{"compound": "rock-salt ZnO", "space_group": "Fm3̄m", "system": "(001) surface plane, d_slab = 19.2 Å", "method": "PW91", "theoretical smallest valence-to-conduction band gap at the same k-point [eV]": 2.319, "observed": "bulk ZnO (P63mc): band gap 3.3 eV (298 K)"}
{"compound": "anatase-type SnO2", "space_group": "I41/amd", "method": "LDA", "theoretical smallest valence-to-conduction band gap at the same k-point [eV]": 2.091, "observed": "SnO2 (P42/mnm): band gap 3.5 eV (n-type electrode)"}
{"compound": "trigonal Cd₂SeTe", "space_group": "P3m1", "system": "(112̄0) surface plane, d_slab = 6.7 Å", "method": "HSE06@PBE", "theoretical smallest valence-to-conduction band gap at the same k-point [eV]": 2.376}
{"compound": "rhombohedral Cd₅S₄Se", "space_group": "R3m", "system": "(112̄0) surface plane, d_slab = 4.2 Å", "method": "HSE06@PBE", "theoretical smallest valence-to-conduction band gap at the same k-point [eV]": 2.904}